{"compound": "Ir3Si2", "space_group": "P-3m1", "system": "+2% biaxial strain in the (0001) plane", "method": "MACE-MPA-0 (machine-learned potential)", "E(ε) − E(0) [meV atom⁻¹]": 11.58, "⟨σ_∥⟩ (tension positive) [GPa]": 6.437}
{"compound": "SrMn2F6", "space_group": "P-31m", "method": "LMBJ", "remark": "doubtful", "electron band mass [m₀]": 6.83}
{"compound": "Ge4RuCo4Ni", "space_group": "P4/mmm, No. 123", "method": "PBEsol", "DOS within ~0.2 eV of E_F [states/eV per atom]": 0.919, "degree of spin polarisation around E_F [%]": -37.08, "largest single-site spin moment (m_max) [μ_B]": 0.558}
{"compound": "ordered GaSe0.75S0.25", "space_group": "P63mc, No. 186", "system": "+2.4% axial strain along [1-100] at fixed cross-section", "method": "r2SCAN", "electron band mass [m₀]": 0.17}
{"compound": "GaCu2Ag", "space_group": "P4/mmm, No. 123", "method": "PBEsol", "formation energy from the elements [eV/atom]": -0.02}
{"compound": "TiAg2Al", "space_group": "Fm-3m", "method": "PET-OMat-S (machine-learned potential)", "G_Hill [GPa]": 26.80, "isotropic Young's modulus in the Voigt–Reuss–Hill (VRH) scheme [GPa]": 74.64, "stiffness matrix element C11 [GPa]": 122.0, "stiffness matrix element C12 [GPa]": 112.9, "stiffness matrix element C44 [GPa]": 68.99, "Poisson's ratio from the Hill-averaged bulk and shear moduli": 0.393}
{"compound": "Tb3ZrAs4", "space_group": "Cmmm", "method": "PBEsol", "cell length a [Å]": 8.014, "b lattice parameter [Å]": 11.28, "c [Å]": 3.978, "D_calc [g/cm3]": 8.011, "average distance from each atom to its closest neighbor [Å]": 2.790}
{"compound": "HgVS2", "space_group": "Pmc21, No. 26", "system": "ferromagnetic", "method": "rVV10", "volume [Å³/atom]": 20.6}
{"compound": "Co3GeSi", "space_group": "Cmcm, No. 63", "method": "AM05", "DOS within ~0.2 eV of E_F [states/eV per atom]": 0.637, "degree of spin polarisation around E_F [%]": -14.56, "largest single-site spin moment (m_max) [μ_B]": 0.590}
{"compound": "NaAu3ZrTe4", "space_group": "P-42m, No. 111", "method": "r2SCAN", "formation energy from the elements [eV/atom]": -0.43}
{"compound": "Ga2InPAs2", "space_group": "P3m1, No. 156", "system": "(0001) biaxial strain, ε = -3%", "method": "r2SCAN", "E(ε) − E(0) [meV atom⁻¹]": 22.60, "⟨σ_∥⟩ (tension positive) [GPa]": -5.249}
{"compound": "Cu3InSn3Bi", "space_group": "Pmm2", "system": "at 3 GPa", "method": "r2SCAN", "cell length a [Å]": 4.388, "b lattice parameter [Å]": 8.148, "c [Å]": 4.861, "D_calc [g/cm3]": 8.318, "average distance from each atom to its closest neighbor [Å]": 2.654, "d_min(Cu–first shell) [Å]": 2.516}
{"compound": "HgZr2Mo", "space_group": "P4/mmm, No. 123", "method": "WC", "calculated band gap [eV]": 0.00}
{"compound": "Zn4SeSTe2", "space_group": "Aem2", "method": "DD-RSH-CAM", "calculated min. direct gap [eV]": 2.587}
{"compound": "Zr4Ti2VBi", "space_group": "Amm2, No. 38", "method": "HSE12s", "DOS within ~0.2 eV of E_F [states/eV per atom]": 0.654}
{"compound": "CsKLiSb", "space_group": "P21/m, No. 11", "system": "in the unit cell of CsRbLiSb", "method": "HSE06", "electron band mass [m₀]": 0.20}
{"compound": "Ti2NiAl3", "space_group": "R-3m, No. 166", "method": "HSE06", "volume [Å³/atom]": 14.7}
{"compound": "KMn2F7", "space_group": "Cmmm, No. 65", "method": "r2SCAN", "degree of spin polarisation around E_F [%]": 100, "largest single-site spin moment (m_max) [μ_B]": 3.446}
{"compound": "Mo4AuGeC2", "space_group": "P-6m2, No. 187", "method": "HSE06", "volume [Å³/atom]": 13.4}
{"compound": "CaRhSe3", "space_group": "Cmcm", "system": "+2% biaxial strain in the (001) plane, other dimensions held", "method": "PBEsol", "DOS within ~0.2 eV of E_F [states/eV per atom]": 0.520, "E(ε) − E(0) [meV atom⁻¹]": 7.966, "⟨σ_∥⟩ (tension positive) [GPa]": 3.078}
{"compound": "Y4PdPtAl2", "space_group": "Pmm2, No. 25", "method": "PBEsol+DMFT", "maximum dynamically screened moment of a d shell in the paramagnetic state [μ_B]": 0.008, "largest equal-time local magnetic moment of any d shell [μ_B]": 0.746, "quasiparticle mass enhancement factor m*/m_b": 1.001}
{"compound": "CaPdO3", "space_group": "P63/mmc", "system": "at 8 GPa", "method": "DD-r²SCANH", "calculated min. direct gap [eV]": 3.571}
{"compound": "Cd2HgZnSe4", "space_group": "Pm, No. 6", "method": "HSE06", "configurational energy (Amm2 ordering taken as zero) [meV atom⁻¹]": -1.138}
{"compound": "Sn3Te4", "space_group": "C2/m, No. 12", "method": "PBEsol", "wavenumber of the lowest-lying optical phonon at the Brillouin zone centre (negative if imaginary) [cm^-1]": 33.98}